Simulation summary

* A-type Nd₂O₃: r2SCAN0 enthalpy of formation -3.69 eV per atom; vs measured: formation enthalpy -1783 kJ/mol, or -3.696 eV/atom (298 K)
* NaSrBiO₃ [P2₁/c, No. 14]: r2SCAN+rVV10 enthalpy of formation -2.07 eV per atom
* Ru₂AlGe₂ [I4/mmm, No. 139]: r2SCAN enthalpy of formation -0.33 eV per atom
* LaMg₂Ru₃Si₃ [P4/nmm, No. 129]: r2SCAN enthalpy of formation -0.62 eV per atom
* CaTbFe₂Si₄ [Pm, No. 6]: PBEsol enthalpy of formation -0.67 eV per atom
* chalcopyrite In₀.₅Ga₀.₅As: r2SCAN enthalpy of formation -0.41 eV per atom
* ScZr₃N₃ [Pm3̄m, No. 221]: r2SCAN enthalpy of formation -1.69 eV per atom
* YInWO₆ [P2/c, No. 13]: r2SCAN enthalpy of formation -2.69 eV per atom